| crystal | case | method | CQ(⁶⁹Ga) [MHz] | ∫(ρ↑ − ρ↓) dV over the atom's Voronoi cell [electrons] |
|---|---|---|---|---|
| alpha-GaN | complex of lithium in an interstitial position and a cadmium dopant on a gallium site, charge +1, spin 1/2, about Cs symmetry, nucleus: Ga with 4 N at 1.92 to 2.00 Å and 1 Li at 2.41 Å, 5.25 Å from the atom with the most spin, mean of 2 alike | DD-PBE0 on HSE06 geometries | 16.7 | 0.002 |